Simulation summary

Si dangling bond (backed by three N) near the interface of SiO2 on Si3N4 (model 2), 5.4 Å into the amorphous Si3N4 from interface 1
functional: HSE06
remark: one site in one model; a metastable level; the defect moves or rebonds away from this site; this method missed its lab check
thermodynamic charge-state transition energy (0/-1) measured from the valence band top of amorphous Si$_3$N$_4$: 1.30 eV
trap level (0/-1) below E$_C$ of a-Si$_3$N$_4$: 3.14 eV
thermodynamic charge-state transition energy (0/-1) measured from the valence band top of amorphous SiO$_2$: 4.06 eV
trap level (0/-1) below E$_C$ of a-SiO$_2$: 3.41 eV